## MnPtAsO<sub>6</sub> (C2/c, monoclinic), at T = 600 K
r2SCAN+U results
intragrain lattice thermal conductivity along a for a grain size of 100 nm: 5.7 W/(m·K)
lattice thermal conductivity κ<sub>L</sub> of an individual 100 nm crystallite along the b axis: 5.5 W/(m·K)
c-axis κ<sub>ph</sub> within one 100 nm crystallite: 2.3 W/(m·K)

## Cu<sub>2</sub>InBS<sub>4</sub> (I-4, tetragonal)
r2SCAN + spin-orbit coupling results
undoped electrical conductivity over relaxation time at 900 K: 0.0010 ×10¹⁸ per Ω m s

## Mg<sub>2</sub>CrWO<sub>6</sub> (P1, triclinic)
r2SCAN+U results
vibrational contribution to the free energy at 50 K: 73 meV atom⁻¹
vibrational contribution to the free energy at 100 K: 72 meV atom⁻¹
vibrational contribution to the free energy at 200 K: 66 meV atom⁻¹
vibrational contribution to the free energy at 298 K: 53 meV atom⁻¹
vibrational contribution to the free energy at 600 K: -21 meV atom⁻¹
vibrational contribution to the free energy at 1000 K: -174 meV atom⁻¹

## Ag2RuF6 (C2/m)
r2SCAN results
mean atomic volume: 15 Å³ per atom

## monoclinic wolframite-type CuWO<sub>4</sub> (P2/c, monoclinic)
PBEsol+U results
maximum polar LO phonon wavenumber: 924 1/cm

## MgCdSi<sub>2</sub>P<sub>4</sub> (I-4, tetragonal), p-type carriers
HSE06 + spin-orbit coupling results
peak relaxation-time-normalized power factor at 300 K: 39 ×10¹⁰ W/(m K² s)
peak relaxation-time-normalized power factor at 600 K: 65 ×10¹⁰ W/(m K² s)
peak relaxation-time-normalized power factor at 900 K: 73 ×10¹⁰ W/(m K² s)

## BaAu<sub>2</sub>SnSeS<sub>3</sub> (P1, triclinic), p-type carriers
HSE06 + spin-orbit coupling results
thermopower S with 1e+18 carriers/cm³ at 600 K: 519 uV/K
thermopower S with 1e+19 carriers/cm³ at 600 K: 322 uV/K
thermopower S with 1e+20 carriers/cm³ at 600 K: 141 uV/K
thermopower S with 1e+21 carriers/cm³ at 600 K: 35 uV/K

## GeSeS (Pmm2, orthorhombic)
r2SCAN+rVV10 results
DOS-weighted average phonon frequency ω<sub>av</sub>: 197 1/cm
Debye temperature from the mean phonon frequency: 379 K
largest gap in the vibrational density of states (VDOS): 23 1/cm
zero-point energy (ZPE): 36.7 meV atom⁻¹
specific heat at constant volume at 298 K: 0.371 J g⁻¹ K⁻¹

## SrAg<sub>2</sub>ZnF<sub>8</sub> (P-1, triclinic)
r2SCAN and HSE06 results
static k value: 8

## KLaPdO<sub>3</sub> (C2/m, monoclinic)
r2SCAN + spin-orbit coupling results
remark: The undoped crystal's own electrons and holes change the coefficient by 10 μV/K or more up to 10¹⁹ per cm³ at 600 K and up to 10²⁰ at 900 K, and the second set's often at heavier doping and lower temperature too. Those values, of which some even have their sign reversed, hang on the gap, and on giving electrons and holes the same relaxation time. r2SCAN usually makes a gap too narrow. HSE06 gives these bands a gap of 2.19 eV
intrinsic carrier density at 600 K: 5.3e+17 per cm³
intrinsic carrier density at 900 K: 8.3e+18 per cm³

## CsCoCl<sub>3</sub> (P6<sub>3</sub>/mmc, hexagonal)
r2SCAN+U+rVV10 results
distance to the convex hull: 0.0 meV atom⁻¹
density ρ: 3.75 g/cc

## CuAl5Se8 (F-43m), at 600 K
r2SCAN results
frequency ω at which the normalized cumulative κ<sub>L</sub> of 100 nm grains reaches 50%: 56 1/cm
frequency ω at which the normalized cumulative κ<sub>L</sub> of 100 nm grains reaches 90%: 146 1/cm

## Nb<sub>2</sub>NiSe<sub>2</sub>S<sub>4</sub> (C2/m, monoclinic), at T = 300 K
r2SCAN+rVV10 results
median heat-carrier speed in the most thermally conductive direction: 2.9 km/s
median relaxation time τ of the heat carriers in the direction of maximum thermal conductivity: 21 ps

## Cu2CdSiSe2S2 (Fmm2)
r2SCAN results
remark: signs depend on the cell's orientation
d<sub>32</sub> (SHG): 28.6 pm/V
d<sub>33</sub> (SHG): 18.9 pm/V
d<sub>31</sub> (SHG): -0.94 pm/V

## BaCaZnSb2 (Cmc21), electrons
r2SCAN + spin-orbit coupling results
remark: The undoped crystal's own electrons and holes change the coefficient by 10 μV/K or more up to 10¹⁸ per cm³ at 300 K, up to 10¹⁹ at 600 K and up to 10¹⁹ at 900 K, and the second set's often at heavier doping and lower temperature too. Those values hang on the gap, and on giving electrons and holes the same relaxation time. r2SCAN usually makes a gap too narrow. HSE06 gives these bands a gap of 0.36 eV
thermopower S with 1e+18 carriers/cm³ at 900 K: -48 uV/K
thermopower S with 1e+19 carriers/cm³ at 900 K: -138 uV/K
thermopower S with 1e+20 carriers/cm³ at 900 K: -150 uV/K

## MgZrO<sub>3</sub> (R3c, rhombohedral), at T = 600 K
r2SCAN results
phononic part of the thermal conductivity for heat flow along the crystallographic a axis: 5.0 W/(m·K)
LTC along the b-axis: 5.0 W/(m·K)
lattice part of the thermal conductivity along c: 5.2 W/(m·K)

## TiMnIrSi (F-43m, cubic)
r2SCAN results
maximum longitudinal piezoelectric stress coefficient: 0.78 C/m2
maximum longitudinal piezoelectric coefficient d<sub>33</sub>*: 3.0 pC/N
max. piezo charge constant d (shear mode): 5.2 pC/N
absolute value of the hydrostatic piezoelectric charge coefficient: 0.0 pC/N
highest longitudinal piezoelectric coefficient g: 6.8 mV m/N
highest thickness coupling coefficient k_t²: 0.3 %

## MoO3 (Pna21)
r2SCAN results
upper limit of the phonon spectrum: 1029 1/cm
DOS-weighted average phonon frequency ω<sub>av</sub>: 407 1/cm
Debye temperature from the mean phonon frequency: 781 K
largest gap in the vibrational density of states (VDOS): 26 1/cm
zero-point energy (ZPE): 75.7 meV atom⁻¹
specific heat at constant volume at 298 K: 0.501 J g⁻¹ K⁻¹
experimental value: MoO3 (Pnma): Debye temperature 340 K (calorimetric, specific heat)

## Mg<sub>3</sub>N<sub>2</sub> (Ia-3, cubic)
r2SCAN results
average static dielectric constant: 9.7
average polar optical phonon (POP) energy: 81 meV
average phonon energy: 49 meV

## Tl<sub>4</sub>GeS<sub>4</sub> (Cc, monoclinic), p-type carriers
r2SCAN + spin-orbit coupling results
thermopower S with 1e+18 carriers/cm³ at 900 K: 741 uV/K
thermopower S with 1e+19 carriers/cm³ at 900 K: 543 uV/K
thermopower S with 1e+20 carriers/cm³ at 900 K: 344 uV/K
thermopower S with 1e+21 carriers/cm³ at 900 K: 143 uV/K

## C4H12Cl2FeO4 (P21/c)
r2SCAN+rVV10 and HSE06 results
frequency of the strongest IR mode: 3448 1/cm
intensity of the strongest IR band: 4007 km/mol
combined IR intensity of all vibrational modes: 9436 km/mol
maximum polar LO phonon wavenumber: 3498 1/cm

## In<sub>2</sub>Te<sub>5</sub>(I), p-type carriers
HSE06 + spin-orbit coupling results
peak relaxation-time-normalized power factor at 300 K: 15 ×10¹⁰ W/(m K² s)
peak relaxation-time-normalized power factor at 600 K: 28 ×10¹⁰ W/(m K² s)
peak relaxation-time-normalized power factor at 900 K: 35 ×10¹⁰ W/(m K² s)

## Sr<sub>4</sub>BiAsO (I4mm, tetragonal), at T = 600 K
r2SCAN+rVV10 results
cubic force at classical thermal amplitudes (% of harmonic): 24
percentage contribution of four-phonon processes to the scattering of heat-carrying phonons: 18
100 × κ<sub>C</sub>/(κ<sub>P</sub> + κ<sub>C</sub>): 17

## La<sub>3</sub>MgIr<sub>2</sub> (Ibam, orthorhombic), Ir 4f level, reference: iridium, in space group 225
r2SCAN results
binding energy below the Fermi energy: 59.70 eV
XPS binding energy shift: -1.10 eV
core-level shift excluding final-state screening: -1.47 eV
screening contribution to the core-level shift: 0.38 eV